Within rev-vdW-DF2, CH2CN(ads) → CHCN(ads) + H(ads) on the Mo(110) surface (remark: this method missed its lab check) is found to have a transition-state energy relative to the adsorbed reactant of 0.69 eV.
Within rev-vdW-DF2, Ru(acac)2(ad) → Ru(CH3C(O)CHC(CH2)O)(acac)(ad) + H(ad) on the (10-11) face of ruthenium (acac: acetylacetonate) (remark: this method missed its lab check) is found to have a transition-state energy relative to the adsorbed reactant of 0.08 eV.